DFT results

crystal, system, method, remark, decadic logarithm of the molecular desorption rate constant in s⁻¹ at 150 °C
amorphous SiO2 surface with an OH density of 4.1 nm⁻², "tetrakis(dimethylamido)hafnium adsorbed on a full inhibitor layer of acetic acid (bound by AcOH + OH* → C2H3O2* + H2O; 3.4 per nm²), less one molecule per cell,, 1.45 nm² surface unit cell", transition-state theory on r²SCAN+rVV10, not checked against measurements; one patch of a glass that a learned potential made; the slab has a lower form; with estimated vibrations, 11.6